Q: What does r²SCAN give for cesium lanthanum niobium oxide (Cs3LaNb2O8) (P-3m1)?
A: The electron DOS mass m_de is 1.7 m₀, the effective conduction band density of states (300 K) is 5.5e+19 per cm³, the gap to the next-higher conduction band is 0.00 eV, the hole effective mass m_p* is 5.6 m₀, the valence band DOS mass is 11 m₀ and the hole effective density of states (Nv) at 300 K is 9.7e+20 per cm³.

Task: estimate the r²SCAN result for francium rubidium indium fluoride (Fr2RbInF6) (Fm-3m).
Answer: electron DOS mass m_de 0.44 m₀, effective conduction band density of states (300 K) 7.3e+18 per cm³, gap to the next-higher conduction band 2.51 eV, hole effective mass m_p* 2.9 m₀, valence band DOS mass 17 m₀ and hole effective density of states (Nv) at 300 K 1.8e+21 per cm³

Q: What does r²SCAN+rVV10 give for Ba3As4O (P21/c)?
A: The electron DOS mass m_de is 1.2 m₀, the effective conduction band density of states (300 K) is 3.2e+19 per cm³, the gap to the next-higher conduction band is 0.00 eV, the hole effective mass m_p* is 1.4 m₀, the valence band DOS mass is 2.2 m₀ and the hole effective density of states (Nv) at 300 K is 7.9e+19 per cm³.

Q: What does r²SCAN+U give for Mg7NiSi4O16 (P-1)?
A: The electron DOS mass m_de is 12 m₀, the effective conduction band density of states (300 K) is 1e+21 per cm³, the gap to the next-higher conduction band in the same spin channel is 0.02 eV, the E_CBM(opposite spin) − E_CBM is 0.70 eV, the hole effective mass m_p* is 6.3 m₀ and the valence band DOS mass is 5.5 m₀.

Task: estimate the r²SCAN result for aluminum monoxycarbide (R-3m).
Answer: electron DOS mass m_de 0.32 m₀, effective conduction band density of states (300 K) 4.6e+18 per cm³, gap to the next-higher conduction band 2.17 eV, hole effective mass m_p* 1.1 m₀, valence band DOS mass 3.4 m₀ and hole effective density of states (Nv) at 300 K 1.6e+20 per cm³

Task: estimate the r²SCAN+rVV10 result for C14H9Cl2N (P-1).
Answer: electron DOS mass m_de 8.8 m₀, effective conduction band density of states (300 K) 6.6e+20 per cm³, gap to the next-higher conduction band 0.09 eV, hole effective mass m_p* 3.3 m₀, valence band DOS mass 3.0 m₀ and hole effective density of states (Nv) at 300 K 1.3e+20 per cm³

Q: What does r²SCAN+rVV10 give for sodium uranium plutonium selenide (Na4UPu3Se8) (R-3m)?
A: The electron DOS mass m_de is 7.7 m₀, the effective conduction band density of states (300 K) is 5.3e+20 per cm³, the gap to the next-higher conduction band in the same spin channel is 0.00 eV, the E_CBM(opposite spin) − E_CBM is 0.96 eV, the hole effective mass m_p* is 6.1 m₀ and the valence band DOS mass is 5.4 m₀.

Q: What does r²SCAN give for NaHoP2O7 (P21/c)?
A: The electron DOS mass m_de is 0.53 m₀, the effective conduction band density of states (300 K) is 9.7e+18 per cm³, the gap to the next-higher conduction band is 0.74 eV, the hole effective mass m_p* is 11 m₀, the valence band DOS mass is 12 m₀ and the hole effective density of states (Nv) at 300 K is 1.1e+21 per cm³.